According to rev-vdW-DF2//r2SCAN+rVV10, the reaction O-Co(iPr-amd)* + HCOOH → O-Co(O2CH)* + HiPr-amd (co-reactant's ligand exchange; following O-H* + Co(iPr-amd)2 → O-Co(iPr-amd)* + HiPr-amd; the grafted Co is bonded to one O and one OH of the surface; iPr-amd = N,N'-diisopropylacetamidinato) on α-cristobalite SiO2(101) with 4.9 Q3 silanols (single Si-OH) per nm² (periodic surface cell, 1.63 nm²) (remark: not checked against measurements; the reference surface isn't in its lowest form; the reference surface relaxed to a lower form) has a precursor-state adsorption energy before reaction (negative = bound) of -0.68 eV, an energy of reaction between isolated reactants and isolated products of 0.34 eV, a best-site reaction energy including product desorption, from separated reactants to separated products (best of the sites found) of 0.09 eV, an energy of reaction from isolated reactants to adsorbed products, before any product desorbs of -1.31 eV and an energy of desorption of the gaseous product of 1.64 eV.
At the r2SCAN level, an O atom (bonded to 2 In and 1 Ga; 2.76 Å from the defect) at an O vacancy (charge +2; the missing O was bonded to 1 In, 2 Ga and 1 Zn; nearest metals In at 2.3 Å, Zn at 2.4 Å, Ga at 2.6 Å, Ga at 2.7 Å and Ga at 3.1 Å) in amorphous multicomponent oxide with In, Ga and Zn cations in a mole ratio of 3:2:1 (remark: such values missed their lab check; a learned potential made the glass) shows a ¹⁷O quadrupole coupling constant (C_Q) of 5.81 MHz and a η (EFG) of 0.28.
According to r2SCAN with half a core hole, an O atom (neighbours Ga at 1.78 Å (which has 4 O), In at 1.98 Å (4 O); 3.89 Å from the defect) at an O vacancy (charge +2; the missing O was bonded to 3 In and 1 Zn; nearest metals In at 2.2 Å, In at 2.4 Å, In at 2.8 Å, In at 3.3 Å and Zn at 3.5 Å) in InGaZnO4 (amorphous, low density, 5.53 g/cm³) (remark: such values missed their lab check; a learned potential made the glass; includes a lasting rearrangement of the glass) has a ΔE_onset (O K-edge XAS, relative to the same atom without the defect) of -1.17 eV and an O K-edge XAS centroid shift vs. the same atom in the defect-free structure of -0.05 eV.
At the r2SCAN on HSE06 geometries level, substitutional yttrium on the hafnium site adjacent to substitutional zirconium on the hafnium site in HfO2 (hafnium(IV) oxide) (Pca21) (charge 0, spin 1/2, about C1 symmetry, nucleus: Zr with 7 O at 2.04 to 2.25 Å, part of the defect, 4.38 Å from the atom with the most spin) (remark: the electron may be partly the host's own; the sign means little, as η is near 1) shows a CQ(⁹¹Zr) of -16.7 MHz.
According to r2SCAN-D4//ωB97X-D3(BJ), the product complex of the gas-phase protolysis ScHBr2 + H2 → ScH2Br + HBr (singlet) (remark: not checked against measurements) has a ΔH_298 with respect to the isolated reactants of 171.9 kJ/mol.
At the r2SCAN+rVV10//rev-vdW-DF2 level, Al(CH3)2Cl on Al-terminated RuAl(100) with 11.2 preadsorbed CO per nm² (cell cross-section 1.07 nm^2) (remark: the same calculation in rev-vdW-DF2 missed its lab check on clean surfaces) shows an Ead (negative = bound) of -0.34 eV.
According to HSE06, an O vacancy near an interface of the ZrO2/SiO2/Si(001) stack (0.8 Å into the amorphous SiO2 from interface 3, the second interface of SiO2 with ZrO2, at a site bonded to 1 Si + 2 Zr, Fermi level at the VBM of Si, against O2 molecules) (remark: one site in one model; a nearby site is lower; a lower state of another sort isn't counted; not checked against measurements) has an E_form(q = 0) of 5.97 eV.
According to LAK on r2SCAN geometries, an O atom (bonded to 2 In and 2 Ga; to 1 In and 2 Ga without the defect; 2.57 Å from the defect) at an O vacancy holding one H (charge -1; as H on metal; the missing O was bonded to 1 In and 3 Ga; nearest metals Ga at 1.7 Å, Ga at 1.9 Å, Ga at 2.2 Å, In at 2.5 Å and Ga at 3.4 Å) in amorphous In-Ga-O with In:Ga = 1:2 (remark: such values missed their lab check; a learned potential made the glass; it may ionize in a larger cell; metals trap two of the electrons, and in HSE06 such forms are almost never as stable as charge +1) has a ¹⁷O quadrupole coupling constant (C_Q) of 2.05 MHz.
According to HISS, V_As + Cl near the Al2O3/In0.5Ga0.5As(001) interface with cation termination (In0.5Ga0.5As side, 2.0 Å from interface 1, i.e. the upper (001) face of In0.5Ga0.5As with cation termination meeting Al2O3) (remark: one site in one model; includes a wider rearrangement of the stack; not checked against measurements) has a final-minus-initial energy of the passivation reaction, exchanging atoms with molecular Cl2, at EF = Ev + Eg/2 of In0.5Ga0.5As of -2.16 eV and a passivation reaction energy (negative if exothermic) from HCl, releasing 1/2 H2, Fermi level at mid-gap of In0.5Ga0.5As of -1.14 eV.
According to LAK on r2SCAN geometries, an In atom (bonded to 4 O; to 5 O without the defect; 2.09 Å from the defect) at an O vacancy (charge +2; the missing O was bonded to 1 In, 1 Ga and 1 Zn; nearest metals In at 2.1 Å, Zn at 2.3 Å, Ga at 2.6 Å, Ga at 3.7 Å and Ga at 3.9 Å) in amorphous In-Ga-Zn oxide (In:Ga:Zn = 1:2:1) (remark: such values missed their lab check, which had only other elements; a learned potential made the glass; the sign means little, as η is near 1) has a C_Q (e²qQ/h) of ¹¹⁵In of -330 MHz.
According to rev-vdW-DF2//r2SCAN+rVV10, SiMe3Cl adsorbed on bare amorphous Al2O3 (coverage 0.90 per nm², reacted: split into SiC3H9 (on O) and Cl (on Al), 1 Si-Cl bond opened) (remark: not checked against measurements; one small patch, and a learned potential made the glass; other products may be lower) has an adsorption energy of the reacted state relative to the gas-phase molecule (negative if exothermic) of -2.18 eV.
According to HSE06, Al2O3/GaN(0001) with N_O near the interface (1.8 Å into amorphous Al2O3 from interface 2 (N face, (000-1), of GaN), site bonded to 3 Al) (remark: one site in one model; the defect moves or rebonds away from this site; this method missed its lab check) has a (0/-1) charge transition level above the VBM of GaN of 1.13 eV, a trap depth below the GaN conduction band edge, 0/-1 transition of 2.08 eV, an ε(0/-1) − E_VBM, a-Al2O3 of 2.39 eV and a separation between the amorphous Al2O3 conduction-band edge and the 0/-1 trap level, EC − Et of 3.05 eV.